| formula | system | method | remark | isotropic HFCC of ²⁹Si [MHz] | anisotropic ²⁹Si hyperfine constant b (A∥ = a + 2b) [MHz] |
|---|---|---|---|---|---|
| 4H-SiC | defect pair of a Cl-for-C substitution and a Ga-for-Si substitution, 4H polytype, charge +1, spin 1/2, on the hexagonal site of C and the hexagonal site of Si, about Cs symmetry, nucleus: Si with 4 C at 1.88 to 1.90 Å and 1 Si at 2.63 Å, 2.63 Å from the atom with the most spin, mean of 2 alike | PBEsol on HSE06 geometries | the isotropic part lacks core polarization | -30.3 | -1.10 |
| c-Si | defect pair of an Au substitutional and a Sn substitutional, charge 0, spin 1/2, about Cs symmetry, nucleus: Si with 3 Si at 2.32 to 2.36 Å and 1 Au at 2.36 Å, 4.13 Å from the atom with the most spin | PBEsol on HSE06 geometries | rough, as it's sensitive to the k-mesh; the isotropic part lacks core polarization | 12.7 | 1.22 |